Relaxed structures from a DFT study of Sb on As's site at the perfect screw dislocation in GaAs (F-43m)

They can include metastable forms and reference structures, such as a clean host or a free molecule. Learned potentials proposed many of the starting structures, and made any amorphous part.

The defect in the dipole's cell (As287Ga288Sb, charge +1), relaxed in r2SCAN:
576
Lattice="21.2493 -19.6576 2.0034 20.655 19.6576 -2.0062 0 0 16.0337" pbc="T T T"
Ga 30.105 10.235 -0.969
As 27.774 9.471 -0.753
Ga 13.838 6.885 -0.675
As 13.844 9.338 -0.747
As 25.465 6.182 -0.561
Ga 16.155 10.175 -0.597
Ga 23.123 10.261 -0.568
As 16.154 12.631 -0.563
Ga 25.429 13.561 -0.594
As 18.51 6.123 -0.505
Ga 20.819 6.964 -0.486
As 20.81 9.42 -0.53
As 23.114 12.719 -0.508
Ga 18.463 13.474 -0.475
Ga 18.538 3.67 -0.359
As 18.441 15.929 -0.328
Ga 20.74 16.784 -0.298
Ga 40.736 0.402 0.023
As 20.666 19.234 -0.031
Ga 5.791 0.484 0.111
As 25.699 -3.655 0.388
Ga 14.119 -2.955 0.384
Ga 29.88 0.638 0.386
As 5.688 2.923 0.386
Ga 35.998 3.631 0.437
Ga 28.015 -2.811 0.472
As 33.697 2.769 0.622
Ga 8.003 3.696 0.622
As 11.851 -3.881 0.694
As 8.009 6.161 0.736
As 30.403 -6.955 0.84
Ga 11.81 -6.297 0.775
Ga 31.286 6.962 0.912
As 10.336 9.396 0.985
As 31.291 9.419 0.987
As 9.458 -6.967 1.121
Ga 10.329 6.936 1.066
Ga 32.719 -6.176 1.209
As 28.934 6.282 1.233
Ga 12.669 10.16 1.215
As 32.704 -3.701 1.301
As 12.725 2.783 1.331
Ga 28.941 3.867 1.328
Ga 26.614 10.285 1.294
As 15.017 6.087 1.374
As 17.325 9.376 1.424
As 24.295 9.456 1.421
As 26.615 12.746 1.363
Ga 14.984 13.445 1.428
Ga 7.041 -2.766 1.526
Ga 15.029 3.63 1.522
As 21.99 6.156 1.525
Ga 17.331 6.92 1.476
Ga 24.301 6.999 1.451
Ga 19.637 10.216 1.474
As 19.626 12.671 1.524
Ga 21.935 13.514 1.52
As 4.74 -3.637 1.584
Ga 35.032 -2.933 1.578
As 26.66 2.91 1.589
As 10.711 -0.568 1.66
As 19.709 2.851 1.682
Ga 22.01 3.7 1.669
As 21.902 15.968 1.678
As 34.918 -0.485 1.919
Ga 12.944 0.368 1.919
Ga 26.574 0.438 1.916
As 17.499 -0.453 2.024
As 24.314 -0.397 1.993
Ga 2.287 0.44 2.002
Ga 19.79 0.403 1.971
Ga 37.236 0.374 2.011
As 6.959 -0.331 2.095
As 20.01 -16.806 2.295
Ga 22.312 -15.952 2.309
As 22.193 -3.691 2.29
Ga 17.568 -2.905 2.277
Ga 24.493 -2.838 2.327
As 22.285 -13.497 2.448
As 19.921 -6.986 2.446
Ga 22.23 -6.145 2.45
As 15.267 -3.751 2.405
As 37.176 2.816 2.392
Ga 4.535 3.732 2.408
Ga 17.633 -12.735 2.495
Ga 24.596 -12.661 2.52
As 17.622 -10.279 2.548
As 24.593 -10.202 2.55
Ga 19.935 -9.442 2.496
Ga 15.278 -6.205 2.543
As 15.319 -13.568 2.596
As 26.91 -6.903 2.607
As 29.263 -3.624 2.611
Ga 10.61 -2.913 2.614
Ga 26.906 -9.36 2.682
As 9.175 3.013 2.723
Ga 12.966 -9.474 2.763
As 12.968 -7.025 2.776
Ga 29.241 -6.098 2.784
Ga 32.483 3.653 2.758
As 32.478 6.115 2.844
Ga 29.994 0.64 2.953
Ga 30.111 10.253 3.044
Ga 9.076 0.609 3.068
As 11.523 6.105 3.137
As 33.926 -7.049 3.205
Ga 8.288 -6.098 3.189
Ga 11.523 3.639 3.232
As 30.129 3.041 3.279
Ga 13.842 6.91 3.338
Ga 27.772 7.03 3.289
As 13.836 9.369 3.268
As 27.778 9.481 3.276
As 8.313 -3.627 3.362
Ga 31.562 -2.916 3.351
Ga 16.153 10.186 3.411
Ga 23.121 10.253 3.441
As 16.148 12.642 3.445
Ga 25.426 13.551 3.407
As 18.503 6.111 3.503
As 25.463 6.193 3.452
Ga 20.814 6.956 3.52
As 20.808 9.412 3.477
As 23.113 12.709 3.498
Ga 18.458 13.481 3.535
As 36.223 -3.757 3.565
Ga 3.546 -2.832 3.646
As 16.216 2.808 3.585
Ga 25.483 3.737 3.574
Ga 38.525 -2.907 3.693
As 23.18 2.891 3.693
Ga 18.526 3.655 3.652
As 18.43 15.937 3.683
Ga 20.731 16.79 3.715
As 27.888 -0.33 3.891
As 38.468 -0.455 3.951
As 3.39 -0.392 3.99
As 20.946 -0.423 4.002
Ga 16.26 0.37 3.969
Ga 23.217 0.442 3.978
Ga 40.757 0.403 4.002
As 20.646 19.24 3.994
As 13.933 -0.482 4.07
Ga 5.656 0.441 4.073
Ga 33.9 0.375 4.053
As 23.482 -16.769 4.29
Ga 18.831 -15.998 4.331
As 18.734 -3.726 4.296
Ga 21.033 -2.873 4.266
As 31.662 -0.563 4.301
Ga 18.759 -6.181 4.445
As 25.689 -3.636 4.393
Ga 14.076 -2.927 4.391
As 5.71 2.909 4.396
As 18.804 -13.54 4.479
As 25.762 -13.472 4.531
Ga 21.115 -12.696 4.461
As 21.106 -10.239 4.502
Ga 23.42 -9.399 4.538
As 16.452 -7.019 4.533
As 23.411 -6.94 4.477
Ga 27.991 -2.768 4.452
Ga 35.989 3.635 4.459
Ga 14.149 -12.756 4.647
Ga 16.458 -9.474 4.569
Ga 25.725 -6.097 4.567
Ga 28.075 -12.653 4.701
As 14.146 -10.305 4.717
As 28.077 -10.2 4.707
As 11.743 -3.661 4.681
As 33.685 2.787 4.652
Ga 7.998 3.834 4.681
Ga 11.758 -6.145 4.776
As 7.988 6.256 4.758
Ga 30.403 -9.424 4.936
As 30.412 -6.968 4.85
Ga 31.28 6.946 4.914
As 10.34 9.411 4.993
As 31.286 9.406 4.99
As 9.45 -6.941 5.139
Ga 10.334 6.953 5.071
Ga 32.764 -6.299 5.196
As 28.955 6.182 5.248
As 32.806 -3.881 5.27
Ga 12.667 10.178 5.25
Ga 26.6 10.298 5.305
As 12.719 2.733 5.37
Ga 28.949 3.721 5.368
As 15.013 6.067 5.379
As 17.324 9.373 5.428
As 24.29 9.452 5.432
As 26.597 12.748 5.378
Ga 14.984 13.443 5.448
Ga 7.061 -2.809 5.5
Ga 15.026 3.604 5.538
As 21.983 6.158 5.535
Ga 17.327 6.913 5.484
Ga 24.293 6.995 5.464
Ga 19.638 10.214 5.481
As 19.632 12.672 5.528
Ga 21.942 13.518 5.526
As 4.747 -3.653 5.583
Ga 35.077 -2.957 5.585
As 26.638 2.928 5.594
Ga 9.041 0.556 5.673
As 19.707 2.851 5.688
Ga 22.009 3.704 5.675
As 21.914 15.975 5.679
As 35.14 -0.507 5.929
Ga 26.721 0.486 5.87
As 17.492 -0.461 5.974
As 6.834 -0.388 6.024
As 24.422 -0.378 5.99
Ga 2.283 0.44 6.048
Ga 19.77 0.401 5.953
Ga 37.382 0.376 6.014
Ga 12.847 0.328 6.135
As 20.012 -16.808 6.3
Ga 22.312 -15.959 6.312
As 22.206 -3.681 6.305
Ga 17.557 -2.91 6.272
Ga 24.508 -2.822 6.344
As 15.259 -3.76 6.387
As 37.198 2.81 6.393
Ga 4.532 3.731 6.39
As 22.289 -13.503 6.455
Ga 17.632 -12.733 6.507
Ga 24.599 -12.662 6.529
Ga 19.937 -9.438 6.508
As 19.927 -6.98 6.459
Ga 15.275 -6.214 6.538
Ga 22.238 -6.138 6.461
As 15.318 -13.566 6.617
As 17.624 -10.276 6.561
As 24.59 -10.207 6.557
As 26.9 -6.927 6.609
As 29.223 -3.653 6.585
Ga 12.96 -9.479 6.738
Ga 26.908 -9.385 6.684
As 12.958 -7.025 6.724
As 9.17 2.869 6.655
Ga 29.22 -6.112 6.781
Ga 10.609 -3.014 6.827
Ga 32.434 3.646 6.791
As 31.645 -0.587 6.896
As 32.459 6.109 6.856
Ga 30.105 10.237 7.05
As 10.694 -0.589 7.085
As 11.508 6.1 7.139
Ga 8.267 -6.104 7.212
Ga 31.563 -3.014 7.153
Ga 11.478 3.638 7.207
As 33.917 -7.028 7.261
As 30.12 2.885 7.339
Ga 13.839 6.884 7.34
Ga 27.768 7.03 7.26
As 13.845 9.336 7.267
As 27.772 9.475 7.267
As 8.27 -3.647 7.403
Ga 16.156 10.175 7.419
Ga 25.428 13.563 7.425
As 18.509 6.123 7.513
As 25.463 6.185 7.458
Ga 20.819 6.965 7.532
As 20.81 9.421 7.488
Ga 23.123 10.262 7.451
As 16.156 12.631 7.454
As 23.114 12.72 7.51
Ga 18.464 13.473 7.541
As 36.221 -3.762 7.598
Ga 3.562 -2.824 7.647
As 16.24 2.814 7.602
Ga 25.481 3.729 7.608
Ga 38.519 -2.91 7.715
As 23.174 2.89 7.699
Ga 18.537 3.67 7.66
As 18.443 15.927 7.688
Ga 20.742 16.783 7.718
Ga 33.805 0.329 7.851
Ga 23.222 0.438 7.949
As 38.462 -0.462 8.01
As 3.492 -0.38 8.002
As 20.928 -0.418 7.995
As 27.773 -0.389 7.957
Ga 16.422 0.379 7.974
Ga 40.74 0.402 8.037
As 20.672 19.233 7.981
As 14.183 -0.505 8.058
Ga 5.794 0.484 8.127
As 23.476 -16.766 8.302
Ga 18.84 -15.99 8.34
As 18.72 -3.72 8.301
Ga 21.021 -2.868 8.27
Ga 29.979 0.567 8.288
As 25.696 -3.656 8.404
Ga 14.119 -2.955 8.402
As 5.69 2.924 8.403
As 18.81 -13.537 8.486
As 25.765 -13.471 8.542
Ga 21.119 -12.696 8.467
As 21.108 -10.241 8.51
Ga 23.421 -9.402 8.547
As 16.439 -7.014 8.542
As 23.41 -6.947 8.487
Ga 18.75 -6.177 8.452
Ga 28.009 -2.81 8.483
Ga 35.979 3.606 8.452
Ga 16.446 -9.472 8.578
Ga 25.724 -6.111 8.574
As 33.671 2.732 8.626
Ga 8.004 3.696 8.638
Ga 14.131 -12.746 8.658
Ga 28.072 -12.631 8.745
As 14.124 -10.283 8.725
As 28.077 -10.182 8.733
As 11.851 -3.881 8.712
Ga 11.81 -6.296 8.793
As 8.009 6.162 8.752
Ga 30.41 -9.413 8.948
As 30.405 -6.949 8.853
Ga 31.286 6.958 8.928
As 10.336 9.397 8.999
As 31.29 9.415 9.003
As 9.458 -6.965 9.139
Ga 10.329 6.937 9.081
Ga 32.717 -6.157 9.208
As 28.939 6.26 9.239
Ga 12.669 10.163 9.223
As 32.709 -3.675 9.288
As 12.725 2.784 9.348
Ga 28.953 3.839 9.322
Ga 26.613 10.286 9.313
As 15.017 6.088 9.391
As 17.324 9.377 9.441
As 24.295 9.457 9.439
As 26.614 12.747 9.382
Ga 14.982 13.447 9.443
Ga 7.041 -2.766 9.544
Ga 15.028 3.631 9.539
As 21.989 6.157 9.543
Ga 17.33 6.921 9.494
Ga 24.3 7 9.469
Ga 19.636 10.216 9.492
As 19.625 12.672 9.542
Ga 21.934 13.515 9.538
As 4.739 -3.636 9.602
Ga 35.04 -2.928 9.592
As 26.665 2.906 9.6
As 10.71 -0.567 9.678
As 19.709 2.851 9.7
Ga 22.01 3.7 9.687
As 21.9 15.968 9.696
As 34.915 -0.482 9.902
Ga 12.942 0.369 9.937
Ga 26.61 0.435 9.92
As 17.499 -0.453 10.043
As 24.34 -0.395 10.003
Ga 2.291 0.44 10.017
Ga 19.79 0.403 9.991
Ga 37.235 0.375 10.011
As 6.959 -0.33 10.112
As 20.01 -16.806 10.312
Ga 22.312 -15.952 10.326
As 22.195 -3.691 10.306
Ga 17.567 -2.905 10.295
Ga 24.496 -2.837 10.344
As 15.267 -3.752 10.423
As 37.17 2.813 10.407
Ga 4.536 3.731 10.424
As 22.285 -13.498 10.465
Ga 17.624 -12.745 10.512
Ga 24.596 -12.662 10.537
Ga 19.932 -9.446 10.513
As 19.921 -6.988 10.462
Ga 22.23 -6.146 10.465
As 15.309 -13.586 10.612
As 17.619 -10.286 10.564
As 24.593 -10.203 10.567
As 26.91 -6.906 10.623
Ga 15.278 -6.206 10.56
As 29.265 -3.632 10.618
Ga 10.61 -2.913 10.631
Ga 26.906 -9.362 10.698
As 9.175 3.014 10.74
Ga 12.965 -9.476 10.78
As 12.968 -7.027 10.793
Ga 29.241 -6.101 10.8
Ga 32.476 3.638 10.767
Ga 30.027 0.615 10.864
As 32.476 6.103 10.858
Ga 9.076 0.609 11.085
Ga 30.111 10.25 11.06
As 33.925 -7.046 11.204
Ga 8.288 -6.098 11.207
Ga 11.523 3.64 11.249
As 11.522 6.107 11.154
Ga 31.571 -2.933 11.341
As 30.129 3.01 11.278
Ga 27.779 7.016 11.297
As 13.833 9.374 11.282
As 27.781 9.471 11.289
As 8.313 -3.627 11.38
Ga 13.84 6.913 11.353
Ga 16.151 10.188 11.428
Ga 25.425 13.552 11.425
As 18.502 6.112 11.52
As 25.466 6.19 11.466
Ga 20.813 6.957 11.538
As 20.807 9.413 11.494
Ga 23.12 10.253 11.459
As 16.144 12.644 11.462
As 23.112 12.71 11.516
As 36.222 -3.754 11.582
As 16.216 2.809 11.602
Ga 25.487 3.734 11.585
Ga 18.455 13.483 11.552
Ga 38.525 -2.907 11.708
Ga 3.544 -2.831 11.664
As 23.184 2.889 11.708
Ga 18.526 3.656 11.669
As 18.427 15.939 11.701
Ga 20.728 16.791 11.733
As 27.926 -0.333 11.896
As 38.474 -0.454 11.953
As 3.388 -0.392 12.007
As 20.956 -0.423 12.016
Ga 16.259 0.37 11.986
Ga 23.232 0.439 11.987
Ga 33.925 0.37 12.046
Ga 40.761 0.403 12.012
As 20.641 19.24 12.01
As 13.933 -0.483 12.087
Ga 5.655 0.441 12.091
As 31.686 -0.575 12.201
As 23.483 -16.77 12.306
Ga 18.826 -15.999 12.347
As 18.736 -3.727 12.312
Ga 21.035 -2.873 12.283
As 25.693 -3.639 12.408
Ga 14.075 -2.927 12.408
As 5.71 2.909 12.413
As 18.801 -13.542 12.495
As 25.762 -13.473 12.547
Ga 21.113 -12.698 12.477
As 21.104 -10.24 12.519
As 16.452 -7.021 12.549
As 23.41 -6.941 12.494
Ga 18.76 -6.182 12.461
Ga 27.997 -2.773 12.459
Ga 35.983 3.631 12.479
Ga 16.456 -9.477 12.585
Ga 23.418 -9.401 12.554
Ga 25.725 -6.101 12.583
Ga 14.145 -12.763 12.663
Ga 28.075 -12.655 12.718
As 14.145 -10.31 12.734
As 28.075 -10.203 12.724
As 11.742 -3.662 12.697
As 33.678 2.779 12.667
Ga 7.997 3.834 12.699
Ga 11.758 -6.147 12.793
As 7.987 6.255 12.775
As 30.411 -6.973 12.867
Ga 31.283 6.94 12.928
Ga 30.402 -9.427 12.952
As 10.338 9.411 13.011
As 31.287 9.401 13.006
Ga 10.333 6.953 13.088
As 9.45 -6.944 13.155
Ga 32.769 -6.315 13.202
As 32.813 -3.903 13.268
As 28.959 6.169 13.258
Ga 12.666 10.177 13.268
Ga 26.602 10.293 13.317
As 12.718 2.733 13.386
Ga 28.952 3.705 13.379
As 15.011 6.07 13.395
As 17.322 9.374 13.444
As 24.291 9.45 13.447
As 26.598 12.745 13.392
Ga 7.06 -2.809 13.517
Ga 17.325 6.914 13.501
Ga 24.296 6.993 13.478
Ga 19.636 10.215 13.498
As 19.629 12.673 13.544
Ga 14.98 13.443 13.466
Ga 21.941 13.519 13.542
As 4.746 -3.652 13.601
Ga 35.076 -2.951 13.604
As 26.638 2.925 13.608
Ga 15.025 3.606 13.555
As 21.985 6.157 13.55
Ga 9.04 0.556 13.691
As 19.709 2.85 13.704
Ga 22.011 3.703 13.689
As 21.912 15.975 13.696
As 35.161 -0.496 13.94
Ga 26.737 0.484 13.872
As 17.495 -0.461 13.988
As 6.832 -0.388 14.042
As 24.434 -0.38 14.002
Ga 19.775 0.4 13.965
Ga 37.401 0.376 14.019
Ga 2.279 0.439 14.066
Ga 12.847 0.328 14.151
As 20.01 -16.809 14.314
Ga 22.31 -15.961 14.328
As 22.209 -3.681 14.321
Ga 17.558 -2.91 14.288
As 15.26 -3.761 14.403
Ga 24.513 -2.824 14.36
As 37.201 2.812 14.409
Ga 4.531 3.729 14.407
As 22.286 -13.505 14.471
Ga 17.63 -12.734 14.524
Ga 24.596 -12.667 14.545
Ga 19.936 -9.438 14.525
As 19.927 -6.981 14.476
Ga 22.238 -6.138 14.477
As 15.316 -13.569 14.634
As 17.623 -10.277 14.578
As 24.584 -10.214 14.574
As 26.887 -6.943 14.626
Ga 15.275 -6.215 14.554
As 29.207 -3.69 14.607
Ga 26.901 -9.398 14.701
As 12.958 -7.027 14.74
As 9.17 2.87 14.672
Ga 12.96 -9.481 14.753
Ga 29.204 -6.139 14.8
Ga 10.608 -3.015 14.844
Ga 32.433 3.642 14.818
Sb 31.615 -0.573 14.917
As 32.459 6.108 14.875
As 10.694 -0.59 15.101
Ga 8.267 -6.106 15.227
Ga 31.559 -3.144 15.181
Ga 11.478 3.638 15.224
As 11.507 6.1 15.156
As 33.914 -7.029 15.28
Ga 27.77 7.025 15.272
As 8.27 -3.649 15.419
As 30.104 2.916 15.384
As 36.216 -3.761 15.617
As 16.24 2.815 15.618
Ga 25.482 3.727 15.625
Ga 38.515 -2.907 15.734
Ga 3.561 -2.824 15.665
As 23.176 2.889 15.714
Ga 33.891 0.38 15.906
As 38.456 -0.459 16.032
As 3.488 -0.38 16.02
As 20.929 -0.419 16.008
As 27.734 -0.389 15.995
Ga 16.424 0.379 15.989
Ga 23.224 0.437 15.959
As 14.184 -0.505 16.074
As 23.475 -16.767 16.318
As 18.721 -3.72 16.317
Ga 21.022 -2.869 16.286
Ga 18.841 -15.988 16.355
As 18.811 -13.535 16.502
Ga 21.12 -12.696 16.483
As 21.108 -10.24 16.527
As 23.409 -6.947 16.505
Ga 18.75 -6.176 16.468
As 25.764 -13.473 16.559
Ga 16.446 -9.471 16.595
Ga 23.42 -9.403 16.564
As 16.439 -7.013 16.558
Ga 25.722 -6.111 16.592
Ga 14.131 -12.746 16.675
As 14.124 -10.282 16.742
Ga 28.071 -12.634 16.763
As 28.075 -10.185 16.75
Ga 30.408 -9.417 16.968
